amorphous Al2O3 with 7.2 OH per nm², reaction [C5H7O2]* + Ru(EtCp)2 → EtCp* + [C5H7O2]Ru(EtCp)* (Ru(EtCp)2 = bis(ethylcyclopentadienyl)ruthenium) at a full inhibitor layer of acetylacetone (enol) (bound by Hacac + OH* → C5H7O2* + H2O; 3.6 per nm²), 1.11 nm² cell, gas at 10 Pa by transition-state theory on r2SCAN+rVV10 (remark: not checked against measurements; a surface atom is drawn up, over an unknown barrier; crowded by its periodic images; from a constrained structure, not a true saddle; one patch of a glass that a learned potential made; the slab has a lower form; with estimated vibrations) => Arrhenius activation energy of the reaction from the adsorbed state at 250 °C 4.29 eV, lg(A/s⁻¹) for the forward reaction of the adsorbed reactant, T = 250 °C 11.9, log10 of the forward rate constant from the adsorbed state (s⁻¹) at 250 °C -29.5